{"formula": "ligand redistribution MoOCl4(g) + Zn(C2H5)2(g) → MoO(C2H5)Cl3(g) + Zn(C2H5)Cl(g)", "xc": "transition-state theory with Eckart tunneling on ωB97M-V//ωB97X-D3(BJ) (ωB97X-V for some structures)", "remark": "not checked against measurements; overstated, as the saddle lies below the reactants", "log10 of the ratio of reaction rate to collision rate at 100 °C in the high-pressure limit": -3.6, "log10 of the ratio of reaction rate to collision rate at 200 °C in the high-pressure limit": -4.1, "log10 of the ratio of reaction rate to collision rate at 300 °C in the high-pressure limit": -4.4, "log10 of the ratio of reaction rate to collision rate at 400 °C in the high-pressure limit": -4.6}
{"formula": "formation of [Ca(HO2)(H2O)6]⁺ from [Ca(H2O)9]²⁺ and HO2⁻ with release of 3 H2O in aqueous solution", "case": "ligand, in any protonation state: peroxide", "xc": "LC-ωPBE-D3(BJ)/SMD//B3LYP-D4 with no outer waters", "remark": "the same calculation in ωB97M-V/SMD missed its lab check; the method's mean absolute error on like measurements is 8.8 log units", "log10 of the complex formation constant at 25 °C": 11.5}
{"formula": "gas-phase reaction BBr3(NCMe) → BBr3 + MeCN", "case": "NCMe: acetonitrile", "xc": "r2SCAN-D4//PBE0-D3(BJ)", "remark": "this method missed its lab check", "bond strength as the dissociation enthalpy at T = 298 K [kJ/mol]": 48.6}
{"formula": "amorphous HfSiO4", "case": "reaction Si-O + H2 → Si-H + H-O of one molecule with one Si-O bond, at one 1.62 Å bond picked as typical, with the attacked Si bonded to 4 O, and the leaving O to 2 Si at an angle of 133° to the bond", "xc": "r2SCAN+rVV10", "remark": "not checked against measurements; a learned potential made the glass; the search is unsure in glasses with a metal", "pre-reactive complex energy relative to the separated reactants (free molecule and empty glass) [eV]": -0.08}
{"formula": "gas-phase dissociative electron attachment e⁻ + SnMeI3 → SnMeI2⁻ + I", "xc": "ωB97M-V//ωB97X-D3(BJ)", "remark": "not checked against measurements", "thermodynamic threshold energy at 0 K [eV]": -0.77}
{"formula": "surface of dried amorphous SiO2, with exposed Si atoms under strain and 1.4 free OH per square nanometre", "case": "surface Si atom (bonded to 4 O, and to N of the adsorbate; 1.5 Å below the adsorbate-free surface's top heavy atom) beside intact adsorbed imidazole, adsorbate coverage of 0.69 per nm²", "xc": "PBEsol ΔSCF on r2SCAN+rVV10 geometries", "remark": "its lab check passed, but had no case like this; one small patch, and a learned potential made the glass; the surface is metastable, as it has a lower form", "BE(Si 2p3/2) relative to E_vac of the surface prior to adsorption (single-line experimental calibration) [eV]": 108.93, "silicon 2p3/2 core-electron binding energy shift (ΔCEBE) from the same level in the substrate [eV]": 0.36}
{"formula": "Al(N(CH3)2)Cl* → Al(N(CH3)2)* + Cl* on Al-terminated Al3Ta(110)", "xc": "RPBE//rev-vdW-DF2", "remark": "the top lies below the separated reactants or products", "activation barrier relative to the adsorbed reactant [eV]": 0.72}
{"formula": "amorphous Ga-Zn oxide (Ga:Zn = 5:1)", "case": "Ga atom (with a share of the trapped electrons; neighbours O at 1.89, 1.90, 1.95 and 2.10 Å; nearest metal Ga at 2.38 Å; 1.45 Å from the defect) at an O vacancy holding one H (charge -1; as H on metal; the missing O was bonded to 2 Ga and 2 Zn; nearest metals Ga at 1.4 Å, Ga at 1.7 Å, Ga at 2.1 Å, Ga at 3.0 Å and Ga at 3.6 Å)", "xc": "HSE06 on r2SCAN geometries", "remark": "such values missed their lab check; a learned potential made the glass; metals trap two of the electrons, and in HSE06 such forms are almost never as stable as charge +1; the sign means little, as η is near 1", "⁷¹Ga QCC (C_Q) [MHz]": -13.3, "asymmetry parameter η of the electric field gradient tensor": 0.91}